- CsCl-type RhIn (Pm-3m): DFT-PBE bulk modulus B<sub>0</sub> 151 GPa
- inverse spinel magnesium orthostannate (Imma): DFT (r2SCAN) bulk modulus B<sub>0</sub> 147 GPa
- TiTaMo<sub>6</sub> (P4/mmm): SevenNet-l3i5 (machine-learned potential) bulk modulus B<sub>0</sub> 223 GPa
- iron (Fm-3m): DFT (r2SCAN) (remark: doubtful) bulk modulus B<sub>0</sub> 315 GPa [observed: Fe (α, Im-3m): bulk modulus 170 GPa]